Calculated properties

* carbon (Fd$\bar{3}$m), vacancy–magnesium complex (Vac$_\text{C}$–Mg$_\text{C}$), charge -1, spin 3/2, about C2h symmetry, nucleus: Mg with 6 C at 2.06 to 2.09 Å, part of the defect, 2.08 Å from the atom with the most spin: r2SCAN on HSE06 geometries (remark: the ground state is unsure; the isotropic part lacks core polarization) isotropic part of the ²⁵Mg hyperfine tensor 7.01 MHz, b(²⁵Mg) = (A∥ − a)/2 -1.80 MHz
* monoclinic HfO2 (P21/c), Be on Hf's site, charge -1, spin 1/2, about C1 symmetry, nucleus: O with 3 Hf at 2.05 to 2.10 Å, 2.83 Å from the atom with the most spin: HSE06 hybrid DFT (remark: this charge is never the stable one) ¹⁷O principal hyperfine coupling constant (smallest in magnitude) -1.51 MHz, intermediate-magnitude principal value of the ¹⁷O hyperfine tensor -1.69 MHz, ¹⁷O principal hyperfine coupling constant (largest in magnitude) -8.74 MHz, A$_{iso}$^core(¹⁷O) 1.66 MHz
* bare Cu(111) surface, surface Cu atom (bonded to 9 Cu, and to Sn of the adsorbate; level with the adsorbate-free surface's top heavy atom; one of 3 alike) beside reacted SnH4 (split into H2Sn (on Cu) and 2 × H (on Cu)), coverage 1.14 per nm²: r2SCAN on r2SCAN+rVV10 geometries (remark: other products may be lower) ground-state partial charge on Cu from Bader analysis -0.07 e, QTAIM charge of Cu in the presence of the core hole, including the hole's charge 0.44 e, spread of the Cu 2p3/2 initial-state shifts across like atoms (highest minus lowest) 0.13 eV
* the reactant complex of the gas-phase reaction Mo(N(CH3)2)4 + Si(OH)(NH2)3 → Mo(OSi(NH2)3)(N(CH3)2)3 + HN(CH3)2, singlet; second reactant: a molecular model of a silanol on nitride; surface modeled: silicon nitride: ωB97M-V//ωB97X-D3(BJ) (remark: not checked against measurements; spin-contaminated) enthalpy at 298 K with respect to the infinitely separated reactants -33.3 kJ mol⁻¹
* β2(2×4) InAs (001) slab with an otherwise bare surface, reaction PH3(g) + CH3* → PH2* + CH4(g) (exchange with a surface group; the molecule's H atom bonds to the surface group's C atom, and the rest of the molecule stays on the surface) at a surface In atom at the trench's edge, a neighbouring As bears H, 2.96 nm² cell: HSE06-D3(BJ)//r2SCAN+rVV10 (remark: not checked against measurements) ΔE‡ (from the adsorbed state) 1.23 eV, apparent barrier referenced to separated reactants 0.37 eV, E$_b$,rev referenced to the adsorbed products 1.25 eV
* A-type lanthanum oxide, silicon–germanium complex (Si$_\text{La}$–Ge$_\text{La}$), charge -1, spin 1/2, about C1 symmetry, nucleus: O with 3 La at 2.24 to 2.32 Å, 3.15 Å from the atom with the most spin: PBEsol on HSE06 geometries (remark: this charge is never the stable one) isotropic hyperfine parameter a for ¹⁷O -10.4 MHz, axial component of the ¹⁷O hyperfine tensor, (A∥ − A$_{iso}$)/2 -2.11 MHz, e²qQ/h for ¹⁷O 1.08 MHz, local spin population from Voronoi analysis 0.024 electrons
* amorphous CaMgSi$_2$O$_6$ network, reaction Si-O + NH3 → Si-NH2 + H-O of one molecule with one Si-O bond, at one 1.7 Å bond picked for a low transition state, with the attacked Si bonded to 5 O, and the leaving O to 2 Si at an angle of 126° to the bond, at the transition state: r2SCAN+rVV10 (remark: a learned potential made the glass; other bonds change too) net charge on the attacked Si by Bader partitioning 3.22 e, partial charge (Bader) on the leaving O -1.58 e, AIM charge on the nitrogen atom from the reactant molecule -1.46 e, net atomic charge of the transferred H from Bader analysis 0.55 e
* alpha-quartz germanium dioxide (P3$_1$21), silicon–fluorine complex (Si$_\text{Ge}$–F$_\text{O}$), charge 0, spin 1/2, about C1 symmetry, nucleus: O with 2 Ge at 1.74 to 1.77 Å, 1.77 Å from the atom with the most spin: HSE06 hybrid DFT (remark: this charge is never the stable one) isotropic hyperfine parameter a for ¹⁷O -84.2 MHz, axial component of the ¹⁷O hyperfine tensor, (A∥ − A$_{iso}$)/2 -19.3 MHz, e²qQ/h for ¹⁷O -6.83 MHz, nuclear quadrupole coupling asymmetry η 0.69, local spin population from Voronoi analysis 0.116 electrons, N$_s$↑ − N$_s$↓ in the atom's PAW sphere 0.010 electrons
* MgZnO2 (Pmc21) with F on 1.56% of the O sites (6.6×10²⁰ cm⁻³), ordered alloy, periodic array of neutral dopants, site beside 2 Mg and 2 Zn, at the undoped r2SCAN lattice, site symmetry m, no spin-orbit coupling: TASK on r2SCAN geometries (remark: the same calculation in HSE06 missed its lab check; another form is close in energy, and other methods may prefer it) optical effective mass along a of the undoped host in the rigid-band approximation at the same electron concentration 0.446 m_e, m*$_{opt}$ along b (rigid-band model of the undoped host at the same electron density) 0.473 m_e, m$_{opt}$,∥c (undoped host, RBA, matched electron concentration) 0.458 m_e
* amorphous In-Ga-Zn-O (In:Ga:Zn = 1:1:4), Zn atom (bonded to 4 O; 3.21 Å from the defect) at interstitial H (charge -1; as a hydroxyl; nearest metals Zn at 2.3 Å, Zn at 2.5 Å, Zn at 2.5 Å, Zn at 2.6 Å and Zn at 2.9 Å): r2SCAN meta-GGA (remark: such values missed their lab check; a learned potential made the glass; metals trap two of the electrons, and in HSE06 such forms are almost never as stable as charge +1; includes a lasting rearrangement of the glass) ⁶⁷Zn quadrupolar coupling constant C_Q 11.1 MHz, asymmetry parameter of the nuclear quadrupole interaction 0.80
* amorphous In-Ga-Zn oxide (In:Ga:Zn = 4:1:1), In atom (bonded to 6 O; 3.49 Å from the defect) at interstitial H (charge -1; as H on metal; nearest metals In at 1.8 Å, In at 3.1 Å, In at 3.4 Å, In at 3.5 Å and In at 3.5 Å): r2SCAN meta-GGA (remark: such values missed their lab check, which had only other elements; a learned potential made the glass; usually not the lowest form at this charge) ¹¹⁵In quadrupolar coupling constant C_Q -198 MHz, asymmetry parameter of the nuclear quadrupole interaction 0.76
* gas-phase protolysis Co(EtCp)2 + HCOOH → Co(EtCp)(HCOO) + EtCpH, EtCpH: 1-ethylcyclopentadiene: ωB97X-D3(BJ) Δ‡S at 298 K and 1 bar (doublet PES, referenced to separated reactants) -159.0 J/(mol K), zero-point energy correction to the activation enthalpy from separated reactants (doublet pathway) -10.1 kJ mol⁻¹
* α-cristobalite SiO$_2$(101) with a single-silanol density of 4.9 nm⁻², band of the Si-O stretch of OH bonded to Hf and Si (one mode per cell) at the reacting site after the step Ge-O-H* + Hf(NMe2)4 → Ge-O-Hf(NMe2)3* + HNMe2 (earlier: GeCl4 binds at O-H and loses Cl as HCl, then H2O replaces the grafted group's Cl with OH, releasing HCl (three times)), 1.6 nm² cell: DFT (PBEsol) (remark: not checked against measurements; the product may have lower forms; rough, from few k-points) in-plane IR intensity per cell (x + y) 81 km/mol
* wurtzite GaN (P63mc), Zn on Ga's site next to interstitial Li, charge 0, atom: Zn with 4 N at 1.93 to 2.11 Å and 1 Li at 2.24 Å, part of the defect: HSE06 ΔSCF on r2SCAN geometries (remark: such values missed their lab check, which had only other elements) Zn 2p binding energy minus that of zinc substituting for gallium in charge state -1 0.81 eV
* fluorinated ($\bar{1}$11)-oriented slab of monoclinic HfO$_2$ with 18.3 × 10¹⁴ fluorine atoms per cm², reaction Hf* + 4 F* + Hacac(g) → Hf vacancy + HfF3(acac)(g) + HF(g) at a top Hf atom (originally bonded to 6 F; already out on the surface, 6.3 Å from its lattice site), in a rebuilt form of the surface, 1.31 nm² cell: RPBE//r2SCAN+rVV10 (remark: r2SCAN+rVV10 missed its lab check on which materials etch; the surface has many rebuilt forms, and lower ones may exist; the surface is metastable, as it has a lower form) overall reaction energy, normalized per atom removed 0.95 eV
* amorphous In-Ga-Zn oxide (In:Ga:Zn = 2:1:1), O atom (bonded to 2 In, 1 Ga and 1 Zn; 3.38 Å from the defect) at an O vacancy holding one H (charge -1; as H on metal; the missing O was bonded to 1 In, 1 Ga and 1 Zn; nearest metals Ga at 1.5 Å, In at 1.8 Å, Zn at 2.1 Å, In at 3.6 Å and In at 3.6 Å): r2SCAN meta-GGA (remark: not checked against measurements; a learned potential made the glass; it may ionize in a larger cell; metals trap two of the electrons, and in HSE06 such forms are almost never as stable as charge +1; without the cell's charged background, about 0.2 eV higher per unit of positive charge; with the core hole its sign may differ) initial-state ΔBE(O 1s) vs. the O mean in the defect-free film -0.23 eV, initial-state chemical shift of the O 1s XPS binding energy from the same atom's defect-free value 0.00 eV
* 2H-aluminum nitride, silver substitutional on aluminum (Ag$_\text{Al}$), charge +1, 3 unpaired electrons, no free-carrier scattering, 1e20 defects/cm³, averaged over directions: r2SCAN + T-matrix and Boltzmann transport (remark: this method missed its lab check on dopants that give free carriers; the defect's scattering is probably a little low; leaves out scattering by the defect's spin or reorientation) loss of lattice thermal conductivity (LTC) at 300 K 65 %, defect contribution to the thermal resistivity at 300 K 5.3 m K/kW
* amorphous In-Ga-Zn-O (In:Ga:Zn = 3:1:1), O atom (bonded to 3 In at 2.03 to 2.13 Å), defect-free, quenched sample 8: r2SCAN meta-GGA (remark: such values missed their lab check; a learned potential made the glass) ¹⁷O NMR quadrupolar coupling parameter C_Q 5.85 MHz, asymmetry parameter of the nuclear quadrupole interaction 0.66
* H-terminated Si(111) (apart from the reaction site), band of the symmetric Si-H stretch of SiH3 bonded to Si (2 modes per cell) at the reacting site after the step Si2H6(g) → SiH3* + SiH3* (at two neighbouring top atoms (bare Si and bare Si)), 1.2 nm² cell: rev-vdW-DF2 (remark: not checked against measurements; the product may have lower forms) IR intensity per cell from the dynamic dipole normal to the surface 34 km/mol
* InP (F-43m) with a substitutional calcium concentration of 1.2×10²¹ cm⁻³ (6.25% of the indium sublattice), periodic array of neutral dopants, at the undoped r2SCAN+rVV10 lattice, no spin-orbit coupling: TASK on r2SCAN geometries (remark: not checked against measurements) E$_V$ − E$_F$ 0.217 eV, Fermi level position below the conduction band minimum 2.186 eV
* periclase (magnesium oxide), interstitial oxygen (O$_\text{i}$), net spin 1 μB at charge -1 and 0 μB at charge -2: r2SCAN + one-dimensional multiphonon theory with HSE06 coupling (remark: one charge is never the lowest (negative U); the carrier changes its orbital on the way; one vibration describes it poorly; from an extrapolated curve; other routes probably dominate; such values missed their lab check badly, and real capture can be far faster) σ$_p$ (direct multiphonon, 300 K, q = -2) 1.7e-21 cm²
* Ge(100)-(2×1), with one H on each dimer atom, etch step (*Ge)2(*GeH)GeF + F(g) → (*Ge)2GeF2 + *GeH• (F• breaking the Ge-Ge dimer bond), 1.28 nm² cell: r2SCAN+rVV10 (remark: its electronic state is in doubt) ZPE(TS) − ZPE(IS), with IS the start of the reaction path -0.01 eV, ZPE(TS) − ZPE(separated reactants) 0.03 eV
* gas-phase reaction GeCl$_4$ + CH$_3$SH → GeCl$_3$SCH$_3$ + HCl: transition-state theory with Eckart tunneling on CCSD(T)//ωB97X-D3(BJ) (remark: the same calculation in ωB97M-V missed its lab check on rates; its basis overbinds saddles with such heavy atoms, so the barrier is probably too low) log10 k at 100 °C (high-pressure limit, k in cm³ molecule⁻¹ s⁻¹) -29.0, log10 k at 200 °C (high-pressure limit, k in cm³ molecule⁻¹ s⁻¹) -25.8, log10 k at 300 °C (high-pressure limit, k in cm³ molecule⁻¹ s⁻¹) -23.8, log10 k at 400 °C (high-pressure limit, k in cm³ molecule⁻¹ s⁻¹) -22.3
* monoclinic zirconia (P2$_1$/c), nitrogen–calcium complex (N$_\text{O}$–Ca$_\text{Zr}$), charge +1, at a 3-fold site of O, C1 symmetry: HSE06 at r2SCAN's lattice nitrogen–oxygen bond distance in the defect center 1.239 Å